r2SCAN predicts that orthorhombic CaRu2GeN (space group Cmcm) has a bulk modulus of 158 GPa. r2SCAN gives CrNi2Ir (space group P4/mmm) a bulk modulus of 224 GPa.